First-principles data

CoGe (cobalt monogermanide) [No. 221] | MS2 | density of states within about 0.2 eV of the Fermi energy 0.248 states/eV per atom | average band velocity magnitude at E_F 8.057 10⁵ m/s | spin polarization near E_F 24.29 % | max. atomic spin moment m_s 0.918 Bohr magnetons
PbSnO2S [No. 123], 3 GPa | r²SCAN+rVV10 | density of states within about 0.2 eV of the Fermi energy 0.015 states/eV per atom
Fe2Co2PtNi [No. 123] | PBEsol | density of states within about 0.2 eV of the Fermi energy 0.920 states/eV per atom | spin polarization near E_F -65.32 % | max. atomic spin moment m_s 2.776 Bohr magnetons
Ca2MgNiO6 [No. 123] | BLYP | density of states within about 0.2 eV of the Fermi energy 0.790 states/eV per atom | spin polarization near E_F -32.53 %
NiAuIn [No. 194] | PW91 | density of states within about 0.2 eV of the Fermi energy 0.560 states/eV per atom
Mo2HfCN2 [No. 156] | WC | density of states within about 0.2 eV of the Fermi energy 0.472 states/eV per atom
Pt3Ag [No. 221] | PBE (remark: doubtful) | density of states within about 0.2 eV of the Fermi energy 0.883 states/eV per atom
ordered Sn0.5Ge0.5 [No. 216] | revPBE (remark: doubtful) | density of states within about 0.2 eV of the Fermi energy 0.049 states/eV per atom